We ran HSE06 on r2SCAN geometries on a Zn atom (neighbours O at 1.87 and 1.99 Å; nearest metal Zn at 2.98 Å; 3.3 Å from the defect) with the most spin in its sphere at an O vacancy holding one H (charge 0; as H on metal; the missing O was bonded to 2 Ga and 1 Zn; nearest metals Ga at 1.7 Å, Zn at 2.0 Å, Ga at 2.9 Å, Zn at 3.0 Å and Zn at 3.3 Å) in a-Ga-Zn-O (cation ratio Ga:Zn = 1:5) (remark: not checked against measurements; a learned potential made the glass; it may ionize in a larger cell; the isotropic part lacks core polarization; this form is never the stable one in HSE06) and found that its isotropic ⁶⁷Zn hyperfine coupling is 668 MHz, its principal ⁶⁷Zn hyperfine value (smallest in size) is 658 MHz, its principal ⁶⁷Zn hyperfine value (middle in size) is 659 MHz and its principal ⁶⁷Zn hyperfine value (largest in size) is 686 MHz.

We ran PBEsol on HSE06 geometries on Ge on Si's site next to vanadium (V, which isn't a vacancy) on Si's site in 4H-SiC (P63mc) (4H polytype, charge 0, spin 1/2, on the hexagonal site of Si and the quasi-cubic site of Si, about Cs symmetry, nucleus: Si with 4 C at 1.86 to 1.89 Å, 3.09 Å from the atom with the most spin, mean of 2 alike) (remark: the isotropic part lacks core polarization) and found that its isotropic ²⁹Si hyperfine coupling a is -35.4 MHz and its axial ²⁹Si hyperfine coupling b (A∥ = a + 2b) is -1.61 MHz.